crystal  symmetry  case  method  remark  result
La₄Y₂Ge₃Se₃  Cm  -  r2SCAN meta-GGA  -  D(E) averaged from about 0.4 eV below to about 0.4 eV above EF 0.316 states/eV per atom; energy relative to the C2/m ordering -3.758 meV atom⁻¹
Ca₂Au₂Cu₃  C2/m  uniaxially strained by +1.2% along [001]  r2SCAN meta-GGA  -  D(E) averaged from about 0.2 eV below to about 0.2 eV above EF 0.296 states/eV per atom; energy difference ΔE with respect to the unstrained lattice 0.521 meV atom⁻¹; uniaxial stress (tension positive) 0.756 GPa
MnFe₃Pt₁₂  Im3̄m  -  DFT (PBEsol)  not the ground state  ΔEf -0.21 eV per atom
Hf2TiTaO8  C2/m  -  DFT (PBEsol)  -  average volume per atom 11.8 Å3/atom
BiOF  P3m1  -  r2SCAN+D3(BJ)  -  CBM effective mass 1.50 m_0
TaTi2C  Cmmm  -  WC  doubtful: it includes the strain energy of another functional's geometry  ΔEf -0.44 eV per atom
Sr₄Ca₄Mg₃Ag  P1  external pressure of 4 GPa  PET-OMAD-S (machine-learned potential)  doubtful: the cells may differ in a second way, such as a distortion that only some of them made, so their differences needn't come from the stated change  average volume per atom 31.1 Å3/atom
RbLi₂BrCl₂  Immm  +1.6% strain along [010], no Poisson relaxation  N12-SX  -  computed smallest valence-to-conduction band gap at the same k-point 6.079 eV
NbWRu₂Ni₄Si₁₀  C2  -  OFR2  -  D(E) averaged from about 0.4 eV below to about 0.4 eV above EF 0.275 states/eV per atom
Ba₆Zn₂HgIn₃  Immm  -  HSE06 hybrid DFT  -  average volume per atom 37.6 Å3/atom
LaCN₂Cl  P2₁/m  -  DFT (PBEsol)  doubtful  hole effective mass (harmonic mean over directions) 0.859 m_0
MoWTe₄  P6̄m2  -  LAK  -  CBM effective mass 0.49 m_0
Cu8AgAu  P2/m  -  SevenNet-0 (machine-learned potential)  without LO-TO splitting  highest Γ-point phonon frequency 242 cm^-1
Mn₂Ga₂Si  P3̄m1  (0001)-plane biaxial strain: -2%  DFT (PBEsol)  -  D(E) averaged from about 0.2 eV below to about 0.2 eV above EF 0.640 states/eV per atom; spin polarisation of the electronic states near the Fermi level 21.97 %; largest single-site spin moment (m_max) 1.688 Bohr magnetons; magneto-crystalline anisotropy energy per atom (positive values indicate an easy axis) 0.138 meV atom⁻¹; K_MCA (> 0 for an easy axis) 1.664 MJ/m³; element-resolved orbital moment for the most magnetic element 0.025 Bohr magnetons
Hf₄TeSe₃  C2  (010)-plane biaxial strain: -0.8%  DFT (PBEsol)  -  average volume per atom 19.7 Å3/atom
Na2NbBr4I2  I4/mmm  -  PET-OMat-S (machine-learned potential)  -  lowest zone-center optical phonon frequency (negative if imaginary) -78.18 cm^-1
CuPt-ordered In2AsSb  R3m  -  DFT (PBEsol)  -  average volume per atom 31.4 Å3/atom
Rb₂BaZn₂S₄  P1̄  -  DFT (PBEsol)  doubtful: it relaxed to a cell whose proportions differ from the given one's by over 8%  average volume per atom 28.1 Å3/atom
CaCu₄In₂Sn  R3̄m  -  PET-OMat-S (machine-learned potential)  -  shear modulus (VRH average) 10.53 GPa; modulus of elasticity (Hill average) 29.65 GPa; c11 106.0 GPa; c12 65.21 GPa; c13 29.24 GPa; c33 60.89 GPa
NpNi₂Ge₂  I4/mmm  -  HSE06 hybrid DFT  not the ground state  average volume per atom 15.9 Å3/atom
In₂Br₃I₃  P6̄  external pressure of 3 GPa  SCAN+rVV10  -  computed energy gap 1.75 eV
FeIr2Zn  P4/mmm  -  MACE-MPA-0 (machine-learned potential)  not the ground state; without LO-TO splitting  highest Γ-point phonon frequency 237 cm^-1
BaSrFe2O6  P4/mmm  +4.5% shear strain between [001] and [100]  vdW-DF  -  D(E) averaged from about 0.2 eV below to about 0.2 eV above EF 0.223 states/eV per atom; largest single-site spin moment (m_max) 2.910 Bohr magnetons
TcPdO₄  P2₁/c  -  SevenNet-l3i5 (machine-learned potential)  -  average volume per atom 11.4 Å3/atom